First-principles data

InGaZnO4 in the amorphous state, In atom (bonded to 5 O; 3.45 Å from the defect) at an O vacancy (charge 0; the missing O was bonded to 1 In, 1 Ga and 1 Zn; nearest metals In at 1.6 Å, Ga at 1.6 Å, Zn at 2.7 Å, Zn at 3.1 Å and Ga at 3.4 Å); HSE06 on r²SCAN geometries (remark: such values missed their lab check, which had only other elements; a learned potential made the glass); quadrupole coupling C_Q of ¹¹⁵In 124 MHz
the gas-phase dissociation pyrrolidine → C4H8N (SMILES [CH]1CCCN1) + H; ωB97M-V//ωB97X-D3(BJ) (remark: not checked against measurements); bond dissociation energy at 0 K 3.78 eV
a regular Al-O bond near the interface of Al2O3 on Al0.25Ga0.75N(0001), 1.6 Å into the amorphous Al2O3 from interface 1, the Ga face, (0001), of Al0.25Ga0.75N against Al2O3, total charge 0, reaction: among the atoms of Al-O + H2O, a step that breaks Ga-O, O-Al, O-Al, Al-O and O-H and forms Ga-O, Al-O, O-H, O-Al, Al-O, Al-O and Al-O; r²SCAN+rVV10 (remark: one path at one site in one model; a more direct path may be much lower; more than one step, with one saddle converged; not checked against measurements); forward barrier 0.66 eV; reverse barrier 1.31 eV
amorphous SiO2 with a surface OH density of 4.1 nm⁻², band of the antisymmetric C-H stretch of CH3 bonded to N (4 modes per cell) at the reacting site after the step O-H* + O-Hf(NEtMe)3* → (O)2Hf(NEtMe)2* + HNEtMe (earlier: Hf(NEtMe)4 binds at O-H and loses NEtMe as HNEtMe), slab model with a cell area of 1.5 nm²; rev-vdW-DF2 (remark: one small patch, and a learned potential made the glass; the product may have lower forms); mean length of the stretching bonds 1.107 Å
C at the Σ9 (221)[1-10] symmetric tilt grain boundary in fcc Ir, 1.13 solute atoms per nm²; GGA-PBEsol (remark: the same calculation in r2SCAN missed its lab check); segregation energy from its most stable site in bulk Ir (negative if bound) (most stable site) -1.71 eV
gas-phase reaction Ge(iBu)4 → GeH(iBu)3 + Me2C=CH2; ωB97M(2)//PBE0-D3(BJ) (remark: not checked against measurements); reaction enthalpy at 298 K 102.7 kJ/mol
gas-phase reaction PH2(SMe) → PH2 + SMe; a collision-limit estimate on PBE0-D3(BJ) (remark: not checked against measurements); log10 of an upper bound on the high-pressure rate constant in s⁻¹ (200 °C) -11.1; log10 of an upper bound on the high-pressure rate constant in s⁻¹ (300 °C) -6.1; log10 of an upper bound on the high-pressure rate constant in s⁻¹ (400 °C) -2.5
ZrO2:Zn (Pca2₁, 3.12% cation-site substitution, 1.56% of O sites vacant for charge balance), single-domain (001) epitaxial film at -2% in-plane biaxial strain, single Zr31ZnO63 SQS, 1 ∥ long axis, 3 ∥ polarization defined relative to the fluorite phase; DFT-LDA (remark: not checked against measurements); piezoelectric constant e31 -0.52 C/m²; piezoelectric constant e32 -2.20 C/m²; piezoelectric constant e15 0.00 C/m²; piezoelectric constant e24 0.89 C/m²